DFT results

Si in Fd-3m, ordered substitutional alloy with As occupying 1/8 of the Si sites, neutral Si7As supercell, space group P-43m, uniaxial tension along [111], all other stress components relaxed by PBEsol (remark: not checked against measurements; earlier instabilities weren't tested) → ideal tensile strength (first peak of the true stress) 15.0 GPa, engineering tensile strain at the peak stress 22.5 %, change in the ideal tensile strength from the pure host's -25.6 %